Calculated properties

Formula, System, Method, Remark, Result
initially clean NiAl(110) after adsorption of 17.3 N atoms per nm², surface area of 0.92 nm² per cell, r2SCAN+rVV10, "a rebuilt layer, which a real surface needn't reach; r2SCAN+rVV10's magnetism here may be an artefact", "mean Bader charge of lifted surface Al bonded to 3 N from the added atoms, before modification 1.61 e; ⟨d(Al–Ni)⟩ before modification (unbroken back bonds, lifted surface Al bound to 3 added N) 2.458 angstrom"
initially clean m-ZrO2(001) with 5.6 HBr/nm² adsorbed (rearranged structure), surface area of 1.07 nm² per cell, r2SCAN+rVV10, "a rebuilt layer, which a real surface needn't reach", "pre-modification mean Bader charge of surface O that becomes bonded to 1 added H -1.24 e; mean QTAIM (Bader) atomic charge of surface O in the modified surface, 1 added H attached -1.31 e; average backbond length to Zr before the modification for surface O bound to 1 of the added H (intact backbonds only) 1.968 angstrom; average length of the unbroken O–Zr back bonds after surface modification, for surface O atoms with 1 added H attached 2.107 angstrom"
"initially bare cubic TaN(100), after adsorbing 7.8 H per nm²", 0.77 nm² cell, r2SCAN+rVV10, "a rebuilt layer, which a real surface needn't reach; r2SCAN+rVV10's magnetism here may be an artefact; the starting surface has a lower form", "mean Bader charge of lifted surface Ta bonded to 3 H from the added atoms, before modification 1.66 e; mean Bader charge of lifted surface Ta bonded to 3 H from the added atoms, after modification 0.95 e; ⟨d(Ta–N)⟩ before modification (unbroken back bonds, lifted surface Ta bound to 3 added H) 2.325 angstrom; final mean length of the Ta–N back bonds that survive modification, for surface Ta lifted and bonded to 3 added H 2.145 angstrom"
"(010) surface of NiSi (indexed in Pnma with b as the shortest axis), initially clean, following adsorption of 21.3 fluorine atoms per nm²", surface area of 1.13 nm² per cell, r2SCAN+rVV10, "a rebuilt layer, which a real surface needn't reach; the starting surface has a lower form", "pre-modification mean Bader charge of surface Si that becomes bonded to 3 added F 0.29 e; mean QTAIM (Bader) atomic charge of surface Si in the modified surface, 3 added F attached 2.57 e; average length of intact back bonds to Ni and Si before modification, for surface Si that bonds to 3 added F 2.407 angstrom; post-modification mean length of intact back-bonds to Ni and Si at surface Si sites with 3 added F 2.555 angstrom"